Calculated properties

PET-OMat-S (machine-learned potential) predicts that L12 Co3Ti [Pm-3m] (+1.5% biaxial strain in the (110) plane) has an energy relative to the unstrained cell of 5.500 meV/atom and a mean in-plane stress, positive in tension of 5.009 GPa.

MACE-MPA-0 (machine-learned potential) predicts that Hf4AlC3 [P63/mmc] (+0.5% biaxial strain in the (11-20) plane) has an energy relative to the unstrained cell of 0.972 meV/atom and a mean in-plane stress, positive in tension of 2.111 GPa.

r²SCAN predicts that Mo7Ta [P4/mmm] (-2.4% uniaxial strain along [110]) has an energy relative to the unstrained cell of 12.39 meV/atom and a uniaxial stress, positive in tension of -10.38 GPa.

r²SCAN predicts that AlLu3O6 [Cmc2_1] (+2.4% biaxial strain in the (100) plane) has an energy relative to the unstrained cell of 13.90 meV/atom and a mean in-plane stress, positive in tension of 7.924 GPa.

PET-OMAD-S (machine-learned potential) gives rock salt indium(II) telluride (-2.4% uniaxial strain along [111]) an energy relative to the unstrained cell of 1.866 meV/atom and a uniaxial stress, positive in tension of -0.832 GPa.

r²SCAN gives Cu4Al [P213] (-2% biaxial strain in the (110) plane) an energy relative to the unstrained cell of 7.750 meV/atom and a mean in-plane stress, positive in tension of -4.901 GPa.

PET-OMat-S (machine-learned potential) gives RuAg2O2F4 [C2/m] (-2% biaxial strain in the (010) plane) (remark: doubtful: it relaxed to a cell whose proportions differ from the given one's by over 8%) an energy relative to the unstrained cell of 0.629 meV/atom and a mean in-plane stress, positive in tension of -0.312 GPa.

GGA-PBEsol predicts that Pb5HgSe6 [C2/m] (-1.5% biaxial strain in the (001) plane) has an energy relative to the unstrained cell of 2.515 meV/atom and a mean in-plane stress, positive in tension of -0.971 GPa.